Calculated properties

| Compound | System | Functional | Remark | Result |
|---|---|---|---|---|
| wurtzite-type GaN with boron substituted on 16.7% of the cation sites | (0001) film at 0% biaxial strain, one quasi-random Ga40B8N48 cell | PBEsol | the same calculation in r2SCAN+rVV10 missed its lab check | ordinary component of the high-frequency dielectric tensor, E ⊥ c 5.77; electronic dielectric constant along [0001] 6.06 |
| clean anatase TiO₂(101) surface | reaction SiMe3(NMe2) → SiMe3* + NMe2* (dissociative adsorption), 1.16 nm² cell | r²SCAN+rVV10 | this method missed its lab check on barriers | forward reaction barrier from the adsorbed state 0.78 eV; ΔETS with reactants at infinite separation as reference -0.47 eV; barrier for the reverse reaction 0.86 eV; overall barrier height, largest energy difference between any state and a later, higher one 0.78 eV |
| dissociation of adsorbed HF into adsorbed F and H on Co/Si-terminated CoSi(100) | - | rev-vdW-DF2 | this method missed its lab check | energy barrier for the surface reaction from the adsorbed initial state 0.46 eV; TS energy vs. gas-phase reactant 0.19 eV |
| magnesium-doped anatase TiO₂ (16 f.u. cell, 1 Ti → Mg, 1 additional Mg inserted interstitially) | lowest arrangement found, stress-free, space group Pmm2, the ideal anatase cell's axes a ≤ b, single domain at 0 K and fixed strain | PBEsol | the same calculation in r2SCAN+rVV10 missed its lab check; the cell is polar, so this may be a frozen ferroelectric's response | isotropic average of the static dielectric tensor 89.6; total (electronic + ionic) dielectric constant along a 155; static dielectric constant along b 87.6; c-axis static dielectric constant 25.8 |
| amorphous SiO₂ with 4.1 OH/nm² | bis(ethylcyclopentadienyl)ruthenium adsorbed on a full inhibitor layer of bis(dimethylamino)dimethylsilane (bound by SiMe2(NMe2)2 + H* → SiC4H12N* + C2H7N; 2.1 per nm²), 1.45 nm² cell | optB88-vdW//r²SCAN+rVV10 | not checked against measurements; one patch of a glass that a learned potential made; the slab has a lower form | molecular E_ads, negative for exothermic adsorption -1.10 eV |
| OH-covered Cu₂O(100) (5.6 bridging OH per nm²), a model for native Cu oxide | reaction O-H* + HfCp(NMe2)3 → O-Hf(C5H5)(NMe2)2* + HNMe2 (HfCp(NMe2)3 = (cyclopentadienyl)tris(dimethylamido)hafnium), 1.43 nm² cell, gas at 10 Pa | transition-state theory on HSE06-D3(BJ)//r²SCAN+rVV10 | r2SCAN+rVV10 missed its lab check on sticking probabilities | Arrhenius Ea of the reaction from the adsorbed state at 250 °C 0.19 eV; log10 k_fwd (k_fwd in s⁻¹, adsorbed reactant) at 250 °C 9.8; log10 of the reverse rate constant in s⁻¹ at 250 °C 6.7; log10 of the reaction probability per surface collision at 250 °C 0.0 |
| the gas-phase silylation Ta(N(CH3)2)5 + SiH4 → Ta(N(CH3)2)4(SiH3) + HN(CH3)2 | - | ωB97M-V//ωB97X-D3(BJ) | not checked against measurements | singlet TS enthalpy relative to isolated reactants (T = 298 K) 125.3 kJ mol⁻¹ |
| dissociation step *HCOOH → *HCO + *OH on F/Mo(110) with 10.7 F atoms per nm² already on the surface | 1.12 nm² cell | r²SCAN+rVV10//rev-vdW-DF2 | the same calculation in rev-vdW-DF2 missed its lab check on clean surfaces' barriers; the layer has a lower arrangement that the search missed; the barrier may be too high, as the path starts above the reactants' lowest state; the layer rearranges into a higher form than its reference, and a lower one may exist | change in transition-state energy from the clean surface, with both energies relative to the gas 0.47 eV |
| tetragonal (P42/nmc) ZrO2 with N on 3.12% of the anion sites and F on 3.12% of the anion sites | stress-free, Zr32O60N2F2 cell | r²SCAN+rVV10 | this method missed its lab check | ⟨ε^S⟩, static relative permittivity 54.8; minimum principal static dielectric constant (clamped, constant strain) 19.2; intermediate principal value of the clamped static dielectric tensor 63.1; greatest principal value of the static relative permittivity tensor at zero strain change 82.3 |
| bare (0001) surface of α-Al₂O₃ | surface Al atom (bonded to 5 O; 1.5 Å below the adsorbate-free surface's top heavy atom) beside reacted SiMe2(NMe2)2 (split into C4H12NSi (on Al and O) and C2H6N (on Al)), coverage 0.73 per nm² | PBEsol ΔSCF on r²SCAN+rVV10 geometries | its lab check passed, but had no case like this; other products may be lower | binding energy offset of the aluminum 2p3/2 photoemission peak from the substrate's own peak 0.20 eV |
| the reaction Al(CH3CH(CH2)CH3)(dmap)* → Al(CH3CH(CH2)CH3)* + dmap* on Al/Ni-terminated NiAl(110) | dmap: 1-dimethylamino-2-propoxide | harmonic transition-state theory on RPBE//rev-vdW-DF2 | the saddle has no imaginary mode on a rigid slab; a much lower path may exist; DFT didn't follow the whole path | log10 k_fwd (s⁻¹) at 200 °C -2.2; log10 k_fwd (s⁻¹) at 300 °C 0.5; log10 k_fwd (s⁻¹) at 400 °C 2.4; log10 of the reverse reaction rate per site in s⁻¹ at unit coverages and 300 °C 6.5 |
| bare ruthenium(0001) | (3-aminopropyl)triethoxysilane adsorbed, 1.01 nm² cell | rev-vdW-DF2//r²SCAN+rVV10 | this method missed its lab check on desorption; crowded by its periodic images | molecular E_ads, negative for exothermic adsorption -2.12 eV |
| gaseous GeMe(OMe)⁻ | doublet, anion of: methoxo(methyl)germanium | ωB97X-D3(BJ) | - | Hirshfeld charge of the germanium atom -0.28 e; net Hirshfeld charge on the Me ligand -0.30 e; Hirshfeld (stockholder) charge of coordinated methoxide -0.42 e; Hirshfeld atomic spin population of germanium 0.82; Hirshfeld spin population of the methyl group 0.09; sum of Hirshfeld atomic spin populations over the methoxo ligand 0.10 |
| strontium- and tin-codoped wurtzite GaN, with 8.33% and 8.33% of cation sites occupied, respectively | stress-free, one quasi-random Ga40Sr4Sn4N48 cell, uniform polarization reversal through the layered hexagonal structure | LDA | not checked against measurements | ferroelectric switching barrier 410.7 meV per formula unit; energy of the switched state relative to the initial state, with the dopant sites unchanged 11.1 meV per formula unit; spontaneous polarization Ps (half the switched charge along c) 127.4 μC/cm2 |
| SiF₃N(CH₃)₂* → N(CH₃)₂* + SiF₃* on Si-terminated CoSi₂(111) | - | harmonic transition-state theory on rev-vdW-DF2 | this method missed its lab check on barriers; only an estimate, as no saddle converged | log10 k_fwd (s⁻¹) at 200 °C 0.3; log10 k_fwd (s⁻¹) at 300 °C 2.1; log10 k_fwd (s⁻¹) at 400 °C 3.4; log10 of the reverse reaction rate per site in s⁻¹ at unit coverages and 300 °C -2.8; log10 of the fraction of gas-phase collisions with the surface that lead to reaction at 300 °C -11.0 |
| bismuth-doped SiGe (F-43m) with a dopant concentration of 7.3×10²⁰ atoms/cm³ (3.12% of the silicon replaced) | ordered alloy, periodic array of neutral dopants, at the undoped r2SCAN lattice, no spin-orbit coupling | TASK on r²SCAN geometries | the same calculation in HSE06 missed its lab check | rigid-band electron optical effective mass of the undoped host at equal carrier density 0.353 mₑ; unscreened plasmon energy of the undoped host at matched electron density in the rigid-band approximation (RBA) 1.69 eV |
| gaseous GeF4(NHMe2) | - | PBE0-D3(BJ) | - | distance from the central Ge to the ligand F atom 1.729 Å; distance from the central Ge to the ligand N atom 2.104 Å; intrinsic atomic orbital (IAO) charge of the central Ge atom 1.90 e; Bader charge of the central Ge atom 2.69 e |
| gas-phase dissociation TaF4(SMe) → TaF3(SMe) + F | - | ωB97M-V//ωB97X-D3(BJ) | not checked against measurements | ΔE_diss(0 K) 5.91 eV |
| single F atom on freestanding graphene with one C monovacancy | - | rev-vdW-DF2 on r²SCAN+rVV10 geometries | r2SCAN+rVV10 missed the one such barrier measured; partly strain, at r2SCAN+rVV10's lattice constant | transition-state energy for permeation relative to the free atom -1.87 eV; energy relative to ½ F2 (at the transition state for passing through) -0.69 eV |
| TiN(100) (clean surface) | surface Ti atom (bonded to 5 N, and to Cl of the adsorbate; level with the adsorbate-free surface's top heavy atom; one of 4 alike) beside intact adsorbed TaCl5, coverage 0.86 per nm² | RPBE ΔSCF on r²SCAN+rVV10 geometries | its lab check passed, but had no case like this; its calibration, in a metal, may not carry over | Ti 2p3/2 core-level binding energy relative to EF (calibrated against one experimental peak) 454.92 eV |
| lithium- and phosphorus-codoped wurtzite AlN, with 8.33% and 8.33% of cation sites occupied, respectively | stress-free, one quasi-random Al40Li4P4N48 cell | r²SCAN+rVV10 | - | piezoelectrically stiffened longitudinal sound velocity along the c axis 9.89 km/s |
| isolated neutral O–Au diatomic system | lowest electronic state found, relative to the separate atoms | scalar-relativistic ωB97M-V | not checked against measurements | pair interaction energy at an interatomic distance of 1.1 Å 35.35 eV; pair interaction energy at an interatomic distance of 1.2 Å 19.65 eV; pair interaction energy at an interatomic distance of 1.3 Å 10.07 eV; pair interaction energy at an interatomic distance of 1.4 Å 4.374 eV; pair interaction energy at an interatomic distance of 1.5 Å 1.102 eV; pair interaction energy at an interatomic distance of 1.6 Å -0.686 eV |
| V_C near the interface of SiO₂ on the polar faces of 4H-SiC | 0.6 Å into the 4H-SiC from interface 2, the C face, (000-1), of 4H-SiC against SiO2, at a site bonded to 4 Si | HSE06 | one site in one model; this method missed its lab check | U_eff (q = -1) 0.23 eV |
| InGaZnO₄ (amorphous, quench rate = 270 K/ps) | O atom (bonded to 1 In and 2 Ga; 1.79 Å from the defect) at interstitial H (charge +1; as a hydroxyl; nearest metals Ga at 2.4 Å, Ga at 2.6 Å, In at 2.7 Å, In at 2.8 Å and Ga at 2.9 Å) | HSE06 on r²SCAN geometries | such values missed their lab check; a learned potential made the glass | C_Q(¹⁷O) 5.03 MHz |
| reaction Ti(cyclo[CCHCHCHCH])(N(CH3)2)3* → Ti(N(CH3)2)3* + cyclo[CCHCHCHCH]* on Si-terminated C54-TiSi2(111) | - | harmonic transition-state theory on rev-vdW-DF2 | this method missed its lab check on barriers; the surface itself rearranges; DFT didn't follow the whole path | log10 k_fwd (s⁻¹) at 200 °C 4.4; log10 k_fwd (s⁻¹) at 300 °C 5.8; log10 k_fwd (s⁻¹) at 400 °C 6.7; log10 of the reverse reaction rate per site in s⁻¹ at unit coverages and 300 °C 4.4 |
| reaction RhH(PF3)4(g) + SiCl4(g) + 3/2 H2(g) → RhSi(s) + 4 PF3(g) + 4 HCl(g) | - | ωB97M(2) with measured sublimation enthalpies and rev-vdW-DF2's formation energy of the solid | the same calculation in ωB97M-V missed its lab check | reaction enthalpy ΔH at T = 298 K 3.46 eV |
| amorphous InGaZnO_x (In/Ga/Zn molar ratio 1/3/2) | Ga atom (bonded to 4 O at 1.79 to 1.90 Å), defect-free, quenched sample 5 | r2SCAN | such values missed their lab check; a learned potential made the glass | ⁷¹Ga C_Q -22.6 MHz; quadrupole asymmetry parameter η 0.46 |
| gas-phase dissociation Se(OEt)⁻ → Se + OEt⁻ | - | ωB97M-V//ωB97X-D3(BJ) | not checked against measurements | dissociation energy at 0 K 2.60 eV |
| rock salt ZnO with Ti on 2.08% of the cation sites and compensating vacancies on 2.08% of the cation sites | stress-free, one quasi-random Zn46TiO48 cell | r²SCAN+rVV10 | - | average Bader charge of Zn 1.34 e; average Bader charge of Ti 2.33 e; average Bader charge of O -1.33 e |
| gas-phase reaction GaMe2(NHtBu) → GaMe2 + NHtBu | - | CCSD(T)//PBE0-D3(BJ) | not checked against measurements | bond dissociation enthalpy, ΔH_298 372.1 kJ mol⁻¹ |
| gas-phase dissociation CoCl2(OMe2) → CoCl(OMe2) + Cl | - | B2GP-PLYP-D3(BJ)//ωB97X-D3(BJ) | not checked against measurements; spin-contaminated | ΔE_diss(0 K) 3.66 eV |
| bismuth interstitial in hydrogenated SiCN glass, 39 at.% hydrogen | mean over cells' lowest sites | r2SCAN | not checked against measurements; the glass is a bond-switching model; inside a band | transition level ε(3+/2+) measured from the VBM -0.44 eV |